First-principles data

When AuInGeSe2S2 (C2, no. 5) ([100] axis strained uniaxially by +1.6%) is calculated with PBEsol, the strain energy is 1.496 meV atom⁻¹ and the uniaxial stress σ (positive in tension) is 1.302 GPa.

When Ga3In4As4Sb3 (R3m, no. 160) (at p = 8 GPa) is calculated with r2SCAN, the relative volume change is -10.51 %.

When LTO La2CuO4 (+3% strain along [010], no Poisson relaxation) is calculated with PET-MAD-S 1.6 (machine-learned potential), the strain energy is 8.325 meV atom⁻¹ and the uniaxial stress σ (positive in tension) is 6.338 GPa.

We ran r2SCAN on TiNiSi2 (Cmcm, no. 63) and found that its formation enthalpy is -0.57 eV atom⁻¹.

We ran SevenNet-l3i5 (machine-learned potential) on MgNiSn2O6 (R3, no. 146) and found that its GH is 64.44 GPa, its VRH-averaged elastic modulus E is 168.6 GPa, its C11 is 259.4 GPa, its C12 is 125.0 GPa, its C13 is 88.40 GPa and its C33 is 210.9 GPa.

When C3H6N10O3 (P1, no. 1) (at p = 6 GPa) is calculated with r²SCAN+rVV10, the mh* (harmonic average over directions) is 1.751 m₀.

We ran r2SCAN on Nb2RuCo3 (R-3m, no. 166) (under biaxial strain of +1.5% in the (0001) plane) and found that its mean atomic volume is 13.4 Å3/atom.

When Sn2STe (Amm2, no. 38) is calculated with B3PW91, the calculated min. direct gap is 1.208 eV and the 50th-percentile optical transition energy is 2.544 eV.